Computed values

adsorbate-free Mo(110), surface Mo atom (bonded to 10 Mo, and to O and Mo of the adsorbate; level with the adsorbate-free surface's top heavy atom; one of 2 alike) beside reacted MoO2Cl2 (split into ClMo (on Mo), 2 × O (on Mo) and Cl (on Mo)), adsorbed at an areal density of 0.89/nm²
functional: r²SCAN ΔSCF on r²SCAN+rVV10 geometries
remark: its lab check passed, but had no case like this; other products may be lower
E_B(Mo 3d5/2) (E_F = 0, calibrated to one experimental line): 227.65 eV
Mo 3d5/2 binding energy shift relative to the substrate peak: -0.25 eV
Mo 3d5/2 CLS in the initial-state approximation, relative to the substrate peak: -0.27 eV
Mo 3d5/2 final-state shift vs. the substrate line: 0.02 eV